Calculated properties

1. monoclinic SrPtSe₂ (P2₁/c): DFT-r2SCAN density 7.09 g/cm³, atomisation energy per atom 4.40 eV/atom
2. monoclinic ZnRuF₇ (C2/m): r2SCAN+rVV10 ΔHf -2.16 eV/atom
3. TiCrMnC (P4/nmm), (001) surface: DFT-r2SCAN specific surface energy 2.07 J/m2
4. orthorhombic Fr₂Nd₂MgCdPo₆ (Amm2): r2SCAN+rVV10 mean atomic volume 41.3 Å³/atom
5. monoclinic Sr₂FeAuS₄ (C2/c): DFT-r2SCAN density 4.67 g/cm³, formation energy with respect to competing phases 26 meV per atom, atomisation energy per atom 4.35 eV/atom
6. triclinic Sn₂O (P1̄): r2SCAN+rVV10 density 5.91 g/cm³, formation energy with respect to competing phases 44 meV per atom, atomisation energy per atom 4.19 eV/atom, N(EF) 0.02 per eV per atom
7. Ge2Sb2Po5 (P-3m1): r2SCAN+D4 net magnetic moment μ 0.00 μB per atom
8. monoclinic HgGaTeSeI (Cm): r2SCAN+rVV10 calculated Eg 0.67 eV
9. tetragonal Tb₂FeNiC₂ (P4₂/mnm): DFT-r2SCAN density 8.14 g/cm³, N(EF) 0.074 per eV per atom
10. La2YRhO6 (C2/c): r2SCAN+rVV10 mean atomic volume 15.0 Å³/atom
11. monoclinic BaNiInO₄ (P2/m): r2SCAN+U ΔHf -1.71 eV/atom
12. tetragonal Ti₃Si (I4̄2m): DFT-r2SCAN density 4.40 g/cm³, formation energy with respect to competing phases 50 meV per atom, atomisation energy per atom 5.17 eV/atom, N(EF) 0.95 per eV per atom